First-principles data

Compound; Symmetry; Case; Theory; Solution energy of Zn [eV]; ΔH_sol(Zn) at saturation [eV]; Change in crystal volume on incorporating a single zinc impurity [Å3]
Mo2Nb2C3; #12; dilute Zn impurity; r²SCAN; 1.93; 2.00; -0.5
RhRu5; #8; dilute Zn impurity; r²SCAN; 0.15; 0.99; 0.4
GaZr3C2; #194; dilute Zn impurity; r²SCAN; 0.18; 0.43; 0.3
Ti4N5; #87; dilute Zn impurity; r²SCAN; 0.84; 1.12; 3.4